| formula | symmetry | method | remark | Fermi surface area (both spin channels included) [Å⁻²] | average Fermi velocity [×10⁵ m/s] | Fermi-level DOS per atom [states/(eV atom)] |
|---|---|---|---|---|---|---|
| trigonal intermetallic Cu2Al3 | P-3m1, trigonal | r2SCAN meta-GGA | not checked against measurements | 22.0 | 10.9 | 0.191 |
| B2 AuMg | Pm-3m, cubic | LAK | not checked against measurements | 34.8 | 14.8 | 0.261 |
| monoclinic intermetallic Al8Mo3 | C2/m, monoclinic | RPBE | not checked against measurements; it has a gap in HSE06, so may be no metal | 0.699 | 2.27 | 0.0373 |
| fcc Ir | Fm-3m | LAK | not checked against measurements | 80.7 | 8.96 | 0.837 |
| B19 WIr | Pmma | r2SCAN meta-GGA | not checked against measurements | 40.5 | 6.89 | 0.596 |
| tetragonal lutetium osmium silicide (LuOs2Si2) | I4/mmm, tetragonal | r2SCAN meta-GGA | not checked against measurements | 25.8 | 5.46 | 0.516 |
| Ti3AlC2 | P63/mmc | r2SCAN meta-GGA | not checked against measurements | 15.2 | 4.49 | 0.293 |
| trigonal Ta2N (ditantalum nitride) | P-3m1, trigonal | r2SCAN + spin-orbit coupling | not checked against measurements | 29.2 | 7.91 | 0.349 |